DFT results

| compound | space group | system | measured | theory | remark | result |
|---|---|---|---|---|---|---|
| KInTe2 | I4/mcm | - | - | AMSET without the carriers' screening of phonons (r²SCAN's bands fitted to HSE06's, with spin-orbit coupling) | - | mobility of electrons at 600 K by AMSET 39 cm²/(V s); peak power factor with electrons at 600 K by AMSET 8.4 μW/(cm K²); Seebeck coefficient with 10¹⁹ electrons per cm³ at 600 K by AMSET -273 μV/K; peak figure of merit with electrons at 600 K for an assumed lattice 0.32; mobility of electrons at 600 K by AMSET along the second-best axis 34 cm²/(V s); rate at which polar phonons scatter electrons in the pure crystal at 600 K 138.9 per ps |
| Pd$_2$AsSe | P$\bar{6}$m2 | - | - | r²SCAN+rVV10 | - | spin polarisation of the current, negative for the minority spin 0.00 %; root-mean-square Fermi velocity 5.83 10⁵ m/s; lowest plasma frequency of any direction 5.40 eV; resistivity times mean free path 10.1 10⁻¹⁶ Ω m²; resistivity times mean free path, along the best axis 9.1 10⁻¹⁶ Ω m²; resistivity times mean free path, along the worst axis 10.8 10⁻¹⁶ Ω m² |
| Zr3Ge2 | P4/mbm | - | - | HSE06, intrinsic part, bands filled at 300 K | - | spin Hall conductivity in HSE06 -216 ħ/e S/cm; spin Hall conductivity in HSE06 with the spin along its own flow 12 ħ/e S/cm |
| Zr$_2$CO(001) surface | C2/c | - | - | r2SCAN | - | work function 2.45 eV |
| ordered Mg$_{0.2}$Zn$_{0.8}$Se | P3m1 | - | - | HSE06 | - | calculated least direct gap 2.45 eV; calculated band gap with spin-orbit coupling 2.31 eV; density 4.75 g/cm³; energy above competing phases 11 meV/atom |
| Fe3Rh5 | Cmmm | - | - | r2SCAN | the magnetic order is undecided | largest atomic moment 3.41 μB; magnetisation 1.43 T; size of the spin polarisation at Fermi level 21 %; lead of parallel spins over the best other order 2 meV per magnetic atom |
| Mo$_4$Zr$_9$B | P6$_3$/mmc | - | - | r2SCAN | - | net magnetic moment 0.00 μB/atom |
| beta-LaSc$_3$B$_4$O$_{12}$ | R32 | - | - | G0W0 with spin-orbit coupling | - | calculated band gap 7.80 eV |
| Sn5Se6 | C2/m | - | - | r²SCAN+rVV10 | - | formation energy -0.42 eV/atom |
| AlPtY | Pnma | - | - | r2SCAN | - | formation energy -1.25 eV/atom |
| UK$_2$O$_4$ | I4/mmm | - | - | HSE06 | - | calculated band gap 3.92 eV |
| Cd$_2$MoO$_7$Se | P2$_1$ | - | - | r2SCAN | - | lattice thermal conductivity in its best direction at 300 K by the Boltzmann equation in r2SCAN 1.00 W/(m K) |
| BiGeTe$_3$ | P$\bar{3}$1m | gap: own, wavelength: 589, thickness: 500 | - | r²SCAN+rVV10 with independent particles and r²SCAN+rVV10's gap, where absorption reaches 1 per μm | 0.46 eV above the gap | photon energy at which absorption reaches 1 per μm 0.95 eV |
| ZnCa$_4$O$_5$ | C2/m | - | - | HSE06 | - | calculated band gap 4.98 eV |
| Ta$_3$HfC$_2$(0001) surface | P$\bar{3}$m1 | - | - | r2SCAN | - | work function 4.82 eV |
| GaTiFe$_2$ | Fm$\bar{3}$m | - | - | r²SCAN+DMFT at 600 K with a fixed double counting | - | resistivity's change with a tenth of the assumed scattering rate 72 % |
| stannite-type ZnCu$_2$GeS$_4$ | - | - | band gap 2.25 eV (stannite, 300 K, direct), density 4.354 g/cm³ (stannite, 300 K, X-ray) | HSE06 | - | calculated least direct gap 1.70 eV; density 4.32 g/cm³; energy above competing phases 6 meV/atom |
| BiAu$_2$Ca$_3$ | P$\bar{3}$m1 | - | - | r²SCAN+rVV10 | - | volume 25.7 Å³/atom |
| FeMo$_5$V$_6$ | Immm | - | - | r2SCAN | - | bulk modulus 215 GPa |
| In4Bi3As | Pm-3m | - | - | r²SCAN+rVV10 | - | density 8.47 g/cm³; energy above competing phases 153 meV/atom; cohesive energy 2.63 eV/atom; states at Fermi level 0.58 per eV per atom |
| AlCs$_3$O$_3$(100) surface | P2$_1$/c | - | - | r2SCAN | - | surface energy 0.20 J/m2 |
| Ga$_3$Sr$_4$Ge(001) surface | Pmm2 | - | - | r2SCAN | - | surface energy 0.39 J/m2 |
| MgLi$_2$GeO$_4$ | Pmn2$_1$ | - | - | r²SCANh | without LO-TO splitting | highest zone-center phonon frequency 787 cm-1 |
| KTaB2O6 | Pmn21 | - | - | HSE06 | - | calculated least direct gap 5.58 eV; calculated band gap with spin-orbit coupling 5.24 eV |
| AlBa$_2$LiSi$_2$ | Ibam | - | - | r²SCAN+rVV10 | - | volume 26.2 Å³/atom |
| HfTi2AlN | Cmcm | - | - | r2SCAN | - | formation energy -1.08 eV/atom |
| GaCd$_2$AgTe$_4$ | I$\bar{4}$2m | - | - | strained cells' levels (r²SCAN, without spin-orbit coupling) | - | electrons' deformation potential 6.2 eV |
| ordered Mg$_{0.25}$Cd$_{0.75}$Se | P$\bar{4}$3m | - | - | phonons at Γ and the response to a field (r²SCAN+rVV10) | - | static permittivity, as AMSET was given it 8.8; polar phonon's effective energy 26 meV |
| HfGeO$_4$ | I4$_1$/a | - | - | the Bethe-Salpeter equation (on r²SCAN's bands) | - | binding energy of the lowest singlet exciton by the Bethe-Salpeter equation 0.618 eV; height of the lowest singlet exciton above the lowest triplet 98.6 meV; best-polarised oscillator strength of the first bright exciton 2.4 per nm³; total oscillator strength of the first bright exciton 1.58 per nm³; separation of the lowest singlet from the first that isn't dark 0.000 meV; height of the first bright exciton above the lowest singlet 0.000 meV |
| Ga2GeTe | I-42d | - | - | perturbation theory (r²SCAN) | - | electronic permittivity, as AMSET was given it 13.8 |
| LuRu2Si2 | I4/mmm | - | - | r2SCAN | - | net magnetic moment 0.00 μB/atom |
| Rh$_7$Ti$_4$Ge$_6$ | Im$\bar{3}$m | - | - | r2SCAN | - | product of λ and the phonons' mean square energy in r2SCAN, with any correction for spin-orbit coupling 99 meV²; logarithmic mean energy of the phonons that couple 13.5 meV |